| crystal | space group | system | theory | specific surface energy [J/m²] |
|---|---|---|---|---|
| vanadium molybdenum carbide (V2Mo2C3) | C2/m | (1 0 1) surface | DFT-r2SCAN | 2.0 |